The etch step (*Si)2(*SiCl)SiCl + HCl(g) → (*Si)2SiCl2 + *SiHCl (HCl breaking the Si-Si dimer bond) on mono-Cl-terminated Si(100)-(2×1) (one Cl bonded to each dimer atom) (surface area of 1.18 nm² per cell) was studied in transition-state theory on ωB97M-V//r2SCAN+rVV10 (remark: r2SCAN+rVV10 missed its lab check on barriers; a lower path may exist), where its log10 of the rate of crossing the barrier in s⁻¹ (from the gas at 1 Torr, per free site, 25 °C) equals -26.4, its log10 of the rate of crossing the barrier in s⁻¹ (from the gas at 1 Torr, per free site, 250 °C) equals -14.0, its log10 of the rate of crossing the barrier in s⁻¹ (from the gas at 1 Torr, per free site, 600 °C) equals -7.2 and its log10 of the rate constant of crossing the barrier in s⁻¹ (from the adsorbed state, 25 °C) equals -20.3.
Within transition-state theory on RPBE//r2SCAN+rVV10, the etch step (*O)2SiF2 + CHF3(g) → (*O)SiF3 + *OCHF2 (CHF3 breaking the Si-O back bond; once the site has reacted with 1 HF) on amorphous SiO2 surface bearing 4.1 OH per square nanometer (at the Si atom initially bonded to two F (1.57, 1.58 Å) and two O (1.60, 1.61 Å), 1.61 Å bond cleaved, 1.45 nm² surface cell) (remark: r2SCAN+rVV10 missed its lab check on barriers; one patch of a glass that a learned potential made; one site of one small amorphous model; the saddle may be that of another motion; the surface is metastable, as it has a lower form) is found to have a log10 of the rate of crossing the barrier in s⁻¹ (from the gas at 1 Torr, per free site, 25 °C) of -46.4, a log10 of the rate of crossing the barrier in s⁻¹ (from the gas at 1 Torr, per free site, 250 °C) of -25.9 and a log10 of the rate of crossing the barrier in s⁻¹ (from the gas at 1 Torr, per free site, 600 °C) of -14.8.
Within transition-state theory on rev-vdW-DF2//r2SCAN+rVV10, the ligand transfer F* + SiHCl(CH3)2 → H* + SiFCl(CH3)2, which hands H to a top In atom (originally bonded to 3 O and 3 F) on fluorinated bixbyite In2O3(111), with 3.4 F per nm² (1.78 nm² cell) (remark: r2SCAN+rVV10 missed its lab check on barriers) is found to have a log10 of the rate of crossing the barrier in s⁻¹ (from the gas at 1 Torr, per free site, 150 °C) of -6.2, a log10 of the rate of crossing the barrier in s⁻¹ (from the gas at 1 Torr, per free site, 250 °C) of -5.0, a log10 of the rate of crossing the barrier in s⁻¹ (from the gas at 1 Torr, per free site, 350 °C) of -4.1, a log10 of the rate constant of crossing the barrier in s⁻¹ (from the adsorbed state, 150 °C) of 2.2, a log10 of the rate constant of crossing the barrier in s⁻¹ (from the adsorbed state, 250 °C) of 4.1 and a log10 of the rate constant of crossing the barrier in s⁻¹ (from the adsorbed state, 350 °C) of 5.5.
The reaction SiH2(g) + H* → SiH3* (insertion in a surface bond) at a surface C atom on 4H-SiC(000-1) covered with H (A = 0.98 nm² per surface cell) was studied in transition-state theory on rev-vdW-DF2//r2SCAN+rVV10 (remark: not checked against measurements; a structure isn't fully relaxed), where its log10 of the rate of crossing the barrier in s⁻¹ (from the gas at 1 Torr, per free site, 1100 °C) equals 2.6, its log10 of the rate of crossing the barrier in s⁻¹ (from the gas at 1 Torr, per free site, 1350 °C) equals 2.7 and its log10 of the rate of crossing the barrier in s⁻¹ (from the gas at 1 Torr, per free site, 1600 °C) equals 2.8.